DFT results

formula	space group	theory	n⊥c (λ = 589 nm)	real part of the refractive index for E ∥ c at 589 nm
tetragonal NiFr2H4	P4_2/mnm, no. 136	r2SCAN shifted to the HSE06 gap	1.81	1.79
rhombohedral PbTlNa2Cl6	R3, no. 146	r2SCAN+rVV10 shifted to the HSE06 gap	1.68	1.61